Computed values

formula & symmetry & method & net spin moment [μB per atom] \\
\hline
NaCa2N & Cmcm, #63 & r²SCAN & 0.04 \\
LiSrPd & P4/nmm, #129 & r²SCAN & 0.00 \\
TaRhPt2 & Pmmn, #59 & GGA-PBE & 0.00 \\
NaTe & Cmcm, #63 & r²SCAN+rVV10 & 0.00 \\